{"formula": "Ba₅Mn₃O₁₂F", "sg": "P6₃/m, No. 176", "xc": "r²SCAN+U", "remark": "without LO-TO splitting", "top zone-centre optical mode [cm⁻¹]": 849}
{"formula": "silver indium gallium telluride (Ag₂InGaTe₄)", "sg": "I4̄2m, No. 121", "xc": "r²SCAN+rVV10", "remark": "may be too low, without LO-TO splitting", "maximum phonon wavenumber [cm⁻¹]": 220}
{"formula": "SiO₂", "sg": "I4̄2d, No. 122", "xc": "r2SCAN", "binding energy Eb of the Frohlich hole polaron [meV]": 494, "Fröhlich polaron binding energy Ep (electron) [meV]": 181}
{"formula": "calcium vanadium oxide (CaVO₃)", "sg": "P1̄, No. 2", "xc": "HSE06", "high-frequency dielectric constant": 5.83, "refractive index n": 2.42, "birefringence Δn": 0.146, "sub-bandgap reflectance": 0.172, "electronic polarizability [Å³ per formula unit]": 7.94}
{"formula": "Bi3ScSe6", "sg": "P21/m", "xc": "HSE06+SOC", "equilibrium electron-hole pair density of the undoped crystal at 300 K [cm^-3]": 3.5e+14, "equilibrium electron-hole pair density of the undoped crystal at 600 K [cm^-3]": 2.8e+17, "equilibrium electron-hole pair density of the undoped crystal at 900 K [cm^-3]": 3.6e+18}
{"formula": "CuInCr4S8", "sg": "F-43m", "xc": "r2SCAN", "maximum phonon wavenumber [cm⁻¹]": 407, "mean vibrational frequency [cm⁻¹]": 244, "Debye temperature θD from the average phonon frequency [K]": 467, "maximum phonon gap [cm⁻¹]": 0, "zero-point energy [meV per atom]": 45.3, "constant-volume specific heat capacity at 298 K [kJ/(kg K)]": 0.478}
{"formula": "CaMg2As2", "sg": "P-3m1", "xc": "r²SCAN+SOC", "relaxation-time-normalized electrical conductivity of the undoped crystal parallel to the a axis at 900 K [×10¹⁸ per Ω m s]": 0.00053, "ratio of c-axis electrical conductivity to relaxation time at 900 K without doping [×10¹⁸ per Ω m s]": 0.00033}
{"formula": "tantalum cobalt gallium antimonide (Ta₂Co₂GaSb)", "sg": "I4̄2d, No. 122", "xc": "r2SCAN", "rms displacement of Ta along c at 298 K [angstrom]": 0.055, "rms vibrational amplitude of tantalum in a direction perpendicular to c at 298 K [angstrom]": 0.055, "rms displacement of Co along c at 298 K [angstrom]": 0.057, "rms vibrational amplitude of cobalt in a direction perpendicular to c at 298 K [angstrom]": 0.057, "rms displacement of Ga along c at 298 K [angstrom]": 0.062, "rms vibrational amplitude of gallium in a direction perpendicular to c at 298 K [angstrom]": 0.066}